PBEsol on HSE06 geometries predicts that an O vacancy with added H (charge -1; 1.5 Å into the amorphous HfO2 from the interface; nearest its centre are H at 0.0 Å, Hf at 2.0 Å and Hf at 2.1 Å) in a stack of a-HfO$_{2}$-coated a-SiO$_{2}$ (remark: atoms' shifts narrowly missed their lab check; one small model of the interface) has a defect-induced Hf 4f BE shift in the initial-state approximation (one atom, 3.5 Å from the defect center) of -0.26 eV, an initial-state ΔBE(O 1s) due to the defect (single atom, lower ΔBE of 2 site types 3.8 Å from defect center) of -0.63 eV, a defect-induced chemical shift of the oxygen 1s binding energy (initial state, one atom, higher-valued of 2 environments at 3.8 Å from the defect centre) of -0.15 eV and a defect-induced O 1s BE shift in the initial-state approximation (one atom, 3.9 Å from the defect center) of -0.18 eV. PBEsol on HSE06 geometries gives an O vacancy (charge +1; spin moment 1 μB; 4.8 Å into the amorphous HfO2 from the SiO2/HfO2 interface nearest the channel's upper face; nearest its centre are Hf at 2.0 Å, Hf at 2.2 Å and O at 2.3 Å) in a stack of HfO$_{2}$/SiO$_{2}$ on a (110)-oriented silicon substrate (remark: atoms' shifts narrowly missed their lab check; one small model of the interface) a defect-induced Hf 4f BE shift in the initial-state approximation (one atom, 2.0 Å from the defect center) of 0.06 eV, a defect-induced Hf 4f BE shift in the initial-state approximation (one atom, 2.2 Å from the defect center) of 0.18 eV, a defect-induced O 1s BE shift in the initial-state approximation (one atom, 2.3 Å from the defect center) of 0.49 eV, a defect-induced Hf 4f BE shift in the initial-state approximation (one atom, 2.7 Å from the defect center) of 0.06 eV, a defect-induced O 1s BE shift in the initial-state approximation (one atom, 2.7 Å from the defect center) of 0.62 eV and a defect-induced initial-state O 1s binding-energy shift for one atom 2.8 Å from the defect center (3rd highest value among 3 site types at that distance) of 0.09 eV.